crystal  system  theory  remark  adsorbate-induced work function change [eV]
TDMAT adsorbed on the bare Al(111) surface  0.91 intact molecules per nm²  r2SCAN+rVV10  partly dissociated, with a bond stretched by over 18%  -1.36